{"compound": "Zr2N2Te", "space_group": "P63/mmc", "system": "-1% biaxial strain in the (0001) plane", "method": "GGA-PBEsol", "remark": "without LO-TO splitting", "highest zone-center phonon [cm-1]": 565}
{"compound": "Sr-Ru-Ga compound SrRu₃Ga₂", "space_group": "P6/mmm, no. 191", "method": "HSE06", "remark": "doubtful; without LO-TO splitting", "highest zone-center phonon [cm-1]": 266}